Compound & Space group & System & Theory & Remark & Result \\
\hline
In$_{2}$GeSiO$_{7}$ & Cm, #8 & - & MACE-MPA-0 (machine-learned potential) & - & K$_{0}$ 129 GPa \\
Ta$_{2}$Si$_{4}$C$_{5}$ & R$\bar{3}$m, #166 & - & LDA & doubtful: it includes the strain energy of another functional's geometry & formation energy 0.0 eV/atom \\
ordered Cd$_{0.5}$Zn$_{0.5}$Se & R3m, #160 & biaxial ε$_{∥}$ = -1%, (0001) plane & LDA & - & volume per atom 24 Å³/atom \\
Mg$_{4}$GeSiO$_{8}$ & P3m1, #156 & - & PBEsol & - & directional harmonic mean hole mass ⟨1/m$_{h}$*⟩⁻¹ 3.441 mₑ \\
ordered GeS$_{0.6}$Te$_{0.4}$ & R$\bar{3}$m, #166 & - & PBEsol & - & formation energy -0.2 eV/atom \\
ordered Ga$_{0.25}$Al$_{0.75}$As & Cm, #8 & +4.5% shear, axes [001] and [010] & r2SCAN & - & average electron effective mass 0.17 mₑ \\
MgZn$_{5}$S$_{6}$ & Cm, #8 & pressurized to 8 GPa & PBE0@PBE & - & computed minimum direct energy gap 4.546 eV \\
ordered HfSe$_{0.5}$Te$_{1.5}$ & P3m1, #156 & - & r2SCAN & doubtful: it includes the strain energy of another functional's geometry & formation energy -1.0 eV/atom \\
hexagonal HfB$_{2}$ & - & +1.6% strain along the [0001] axis, no transverse cell relaxation & optB88-vdW & without LO-TO splitting & highest Γ-point phonon frequency 791 cm-1 \\
Hf$_{2}$TiGeSi$_{4}$ & Pm, #6 & +2.4% [010] uniaxial strain & PET-OMat-S (machine-learned potential) & - & volume per atom 17 Å³/atom \\
In$_{2}$GaAlSe$_{6}$ & R3, #146 & +2.25% [0001] uniaxial strain & PBEsol & - & avg. transverse strain ε$_{T}$ -0.544 % \\
ordered Mg$_{0.5}$Zn$_{0.5}$O & Pmn2$_{1}$, #31 & - & PBEsol & - & volume per atom 12 Å³/atom \\
Sn$_{3}$SSe$_{2}$ & Immm, #71 & - & PET-OMat-S (machine-learned potential) & - & formation energy -0.4 eV/atom \\
Sr$_{4}$ScNbO$_{8}$ & C2/m, #12 & - & MACE-MPA-0 (machine-learned potential) & - & formation energy -3.1 eV/atom \\
Pb$_{3}$Si$_{5}$C$_{4}$Ge$_{4}$ & P3m1, #156 & pressurized to 5 GPa & CHGNet 0.3.0 (machine-learned potential) & - & volume per atom 17 Å³/atom \\
Pt3S4Se2 & P-3m1 & +3% biaxial strain in the (0001) plane & rVV10 & - & volume per atom 20 Å³/atom \\